| formula | symmetry | functional | remark | result |
|---|---|---|---|---|
| MnFeCo3Ni3 | No. 99 | PET-OMat-S (machine-learned potential) | - | shear modulus (Hill average) 79.47 GPa; Young's modulus (Hill average) 205.6 GPa; elastic constant C11 220.8 GPa; elastic constant C12 148.6 GPa; elastic constant C13 134.0 GPa; elastic constant C33 220.0 GPa |
| Mn3Pd | No. 25 | PET-OMat-S (machine-learned potential) | - | shear modulus (Hill average) 83.06 GPa; Young's modulus (Hill average) 187.5 GPa; Poisson's ratio (Hill average) 0.129; longitudinal speed of sound in a polycrystal 4.610 km/s; transverse speed of sound in a polycrystal 3.009 km/s; elastic Debye temperature 425.7 K |
| B2AsSb | No. 156 | GGA-PBEsol | - | shear modulus (Hill average) 102.4 GPa; Young's modulus (Hill average) 239.0 GPa; elastic constant C11 267.6 GPa; elastic constant C12 52.54 GPa; elastic constant C13 29.72 GPa |
| GaAl2N3 | No. 119 | PET-OMAD-S (machine-learned potential) | - | shear modulus (Hill average) 109.1 GPa; Young's modulus (Hill average) 274.8 GPa; elastic constant C11 368.0 GPa; elastic constant C12 57.19 GPa; elastic constant C13 147.4 GPa; elastic constant C33 272.8 GPa |
| ordered Hf0.5Ti0.5N | No. 187 | PET-MAD-S 1.6 (machine-learned potential) | - | shear modulus (Hill average) 188.3 GPa; Young's modulus (Hill average) 445.4 GPa; elastic constant C11 510.0 GPa; elastic constant C12 103.6 GPa; elastic constant C13 76.62 GPa; elastic constant C33 572.2 GPa |
| CaNiO2 | No. 166 | rigid-ion Morse (force field) | doubtful: it relaxed to a cell whose proportions differ from the given one's by over 8% | shear modulus (Hill average) 71.99 GPa; Young's modulus (Hill average) 185.4 GPa; elastic constant C11 217.1 GPa; elastic constant C12 107.4 GPa; elastic constant C13 99.53 GPa; elastic constant C33 264.2 GPa |
| Ba2LaSbO6 | No. 12 | GGA-PBE | - | shear modulus (Hill average) 36.84 GPa; Young's modulus (Hill average) 99.85 GPa; energy relative to the R-3 structure 0.01 meV/atom; Poisson's ratio (Hill average) 0.355; longitudinal speed of sound in a polycrystal 5.083 km/s; transverse speed of sound in a polycrystal 2.409 km/s |
| La4SbAs3 | Pm-3m | GGA-PBE | doubtful | shear modulus (Hill average) 36.94 GPa; Young's modulus (Hill average) 92.43 GPa; elastic constant C11 143.6 GPa; elastic constant C12 20.97 GPa; elastic constant C44 25.99 GPa; Poisson's ratio (Hill average) 0.251 |